Calculated properties

- thermal ALD of RuAl on Al-terminated RuAl(100) from Ru(C6H6)(chd), then Al(CH3)3, then H2, doses: 10 Pa for 2 s then 100 Pa for 10 s then 100 Pa for 10 s, with 5 s purges, chd: 1,3-cyclohexadiene: a mean-field microkinetic model on optB88-vdW//rev-vdW-DF2 (worse than guessing on published processes) (remark: this model missed its lab check; growth from the precursor alone may be false; the model has no sink for the precursor's carbon, so any that stays limits growth; the cycles deposit an excess of the co-reactant's metal, with solid C favoured; the co-reactant alone keeps depositing its own metal) net Al growth per cycle (400 °C) 2.5 atoms/nm², net Ru growth per cycle (400 °C) 0.017 atoms/nm²